Simulation summary

Q: What does hybrid DFT (HSE06) give for wurtzite-structure AlN containing 25 at.% beryllium and 25 at.% titanium relative to total cations (zero pressure, one Al$_{24}$Be$_{12}$Ti$_{12}$N$_{48}$ SQS) (remark: not checked against measurements)?
A: The a lattice parameter is 3.119 Å and the lattice constant c is 4.783 Å.

Task: estimate the r2SCAN+rVV10 result for Ti_Mo with adjacent adsorbed H in monolayer 2H-MoS$_2$ without substrate (remark: the same atoms are lower as another defect; such values missed their lab check).
Answer: donor level (1+/0) above E$_v$ -0.17 eV, donor level (1+/0) below E$_c$ 1.94 eV, ε(+1/0) vs. vacuum -6.33 eV, acceptor level (0/1-) above E$_v$ 0.74 eV, acceptor level (0/1-) below E$_c$ 1.03 eV and ε(0/-1) vs. vacuum -5.42 eV

Q: What does DFT (r2SCAN) give for an O atom (bonded to 1 In and 3 Zn; 3.36 Å from the defect) at an O vacancy (charge +2; the missing O was bonded to 1 In, 1 Ga and 1 Zn; nearest metals Zn at 2.1 Å, Ga at 2.7 Å, In at 2.9 Å, Zn at 3.4 Å and Ga at 3.5 Å) in a-In–Ga–Zn–O with cation ratio In:Ga:Zn = 1:2:1 (remark: not checked against measurements; a learned potential made the glass; includes a lasting rearrangement of the glass; without the cell's charged background, about 0.2 eV higher per unit of positive charge; with the core hole its sign may differ)?
A: The initial-state O 1s core-level binding energy shift relative to the O average in the defect-free film is 0.22 eV and the defect-induced initial-state shift in the O 1s binding energy of the same atom is 0.14 eV.

Task: estimate the detailed balance with unit sticking on r2SCAN+rVV10//rev-vdW-DF2 result for CH$_2$CNH on Rh(111) (remark: the same calculation in rev-vdW-DF2 missed its lab check on binding energies; the slab's lower magnetic state isn't used).
Answer: log10 of the desorption rate constant in s⁻¹ at 200 °C -9.6, log10 of the desorption rate constant in s⁻¹ at 300 °C -4.8 and log10 of the desorption rate constant in s⁻¹ at 400 °C -1.3